Computed values

Task: estimate the r2SCAN result for Ca3CeNp2N6 [C2/m].
Answer: effective mass of holes in the b direction 1.5 m0 and hole effective mass at 32° from the c* axis 17 m0

Q: What does r2SCAN+rVV10 give for Rb₂Ni₂UTe₄ [P-1]?
A: The hole eff. mass (a direction) is 0.54 m0, the effective hole mass 12° away from the [1−1−1] direction is 19 m0 and the effective hole mass 12° away from the [01−1] direction is 44 m0.